Computed values

interstitial hydrogen in amorphous indium–gallium–tin–zinc oxide, In:Ga:Sn:Zn = 2:1:1:2 (averaged over sites) was studied in HSE06 (relaxed in HSE06) (remark: a learned potential made the glass; probably too shallow; leaves out levels buried in the valence band, so may be too shallow), where its filled Kohn-Sham level of H relative to the conduction band minimum, charge -1 equals -1.96 eV.